{"compound": "trigonal Co2Pt", "space_group": "P-3m1", "system": "ε_biax = +1% in the (0001) plane", "method": "DFT-PBEsol", "average volume per atom [Å^3/atom]": 12.4}
{"compound": "cubic FNa3S", "space_group": "Pm-3m", "method": "DFT-r2SCAN", "average volume per atom [Å^3/atom]": 16.7}